DFT results

Crystal; Space group; Functional; Shear modulus (Hill average) [GPa]; Young's modulus (Hill average) [GPa]; Elastic constant C11 [GPa]; Elastic constant C12 [GPa]; Elastic constant C13 [GPa]; Elastic constant C33 [GPa]
K1 Mg1 Sb1; P4/nmm; PET-OMat-S (machine-learned potential); 13.95; 34.52; 50.82; 7.60; 12.56; 32.43